| Crystal | Symmetry | System | Method | Remark | Result |
|---|---|---|---|---|---|
| cubic yttrium sesquioxide | - | defect pair of an interstitial H atom and an interstitial H atom, charge +1, spin 1/2, about C1 symmetry, nucleus: O with 4 Y at 2.26 to 2.33 Å and 1 H at 2.40 Å, 2.4 Å from the atom with the most spin | DD-PBE0 on HSE06 geometries | this charge is never the stable one | a_iso(¹⁷O) -18.3 MHz; A_dip(¹⁷O) (A∥ = A_iso + 2A_dip) -11.8 MHz; quadrupolar coupling constant χ of oxygen-17 -1.26 MHz; local spin population from Voronoi analysis 0.067 electrons |
| beta-trisilicon tetranitride | - | interstitial Rh atom, charge +2, spin 1/2, about Ci symmetry, nucleus: N with 3 Si at 1.78 to 1.80 Å and 1 Rh at 2.29 Å, 2.29 Å from the atom with the most spin, mean of 2 alike, the lower in isotropic coupling's size of 2 such | PBEsol on HSE06 geometries | - | isotropic hyperfine parameter A_iso of ¹⁴N 3.83 MHz; dipolar hyperfine coupling T of ¹⁴N (A∥ = A_iso + 2T) 0.78 MHz; local spin population from Voronoi analysis 0.010 electrons |
| surface reaction Ir(MeNC(Me)NMe)(CO)2(a) → Ir(CH3NC(CH3)NCH2)(CO)2(a) + H(a) on Ir(111) with a preadsorbed Zn density of 15.5 nm⁻² | - | 1.61 nm² cell, Me-amd: N,N'-dimethylacetamidinate | harmonic transition-state theory on rev-vdW-DF2 | this method missed its lab check on clean surfaces' barriers; may be too fast, as any rise to the separated fragments isn't counted | log10(kf/s⁻¹) at 200 °C -3.2; log10(kf/s⁻¹) at 300 °C -0.5; log10(kf/s⁻¹) at 400 °C 1.4; log10 of the probability of reaction per surface impingement from the gas at 300 °C -9.1 |
| amorphous 2:1:1 indium-gallium-zinc oxide | - | O atom (of a hydroxyl; neighbours In at 2.12 Å (which has 6 O), In at 2.12 Å (6 O); H at 0.966 Å; 0.97 Å from the defect) at interstitial H (charge +1; as a hydroxyl; nearest metals In at 2.5 Å, In at 2.5 Å, Ga at 2.5 Å, Ga at 2.5 Å and In at 2.9 Å) | r²SCAN with a full core hole | such values missed their lab check; a learned potential made the glass | O K-edge absorption onset shift relative to the same atom without the defect 1.83 eV; centre-of-gravity shift of the O K-edge absorption spectrum with respect to the same atom in the defect-free cell 0.59 eV |
| SiO2 on (110)-oriented Si | - | Si atom (bonded to 1 O at 1.66 Å and 3 Si at 2.35 to 2.39 Å; 5.2 Å from the defect's centre; 1.0 Å into the Si from the interface) at interstitial H (charge -1; 1.3 Å into the amorphous SiO2 from the interface) in a stack | HSE06 ΔSCF | atoms' shifts narrowly missed their lab check; one small model of the interface; the frozen core made Si's shifts 12% too large in test molecules | silicon 2p core-electron binding energy relative to its average inside the Si with the defect absent 0.58 eV |
| disilicon dinitride oxide | Cmc2_1 | interstitial Ni atom, in the energetically most favorable arrangement on its migration route | HSE06 | a rival form or path lies close; not checked against measurements | P_min (q = 0), lowest principal value of the elastic dipole tensor Pij (P > 0 for expansion) -1.9 eV; intermediate eigenvalue of the elastic dipole tensor in charge state 0 (positive for lattice expansion) 0.1 eV; P1 in the 0 charge state (elastic dipole principal values ordered P1 ≥ P2 ≥ P3, positive for dilatation of the crystal) 0.9 eV |
| unmodified rhenium (0001) | - | ordered monolayer of the carboxylic acid C7H6O2 (R-COOH → RCOO* + ½ H2, R = phenyl), 2-molecule cell, 4.36 molecules/nm² | optB88-vdW on rev-vdW-DF2 geometries | not checked against measurements; a ring has leant over, and binds through its carbons | monolayer formation energy per molecule from the uncoated substrate and the vapor (negative values favorable) -1.81 eV |
| rutile (titanium(IV) oxide) | - | Cr replacing Ti, charge +1, spin 1/2, about C1 symmetry, nucleus: Cr with 6 O at 1.62 to 2.25 Å, part of the defect and with the most spin | r²SCAN on HSE06 geometries | transition-metal guests' couplings missed their lab check; the orbital term is left out, and may be large; in a test radical the isotropic part was over 25% off the all-electron value | ⁵³Cr dipolar hyperfine coupling A_dip (A∥ = A_iso + 2A_dip) 25.0 MHz |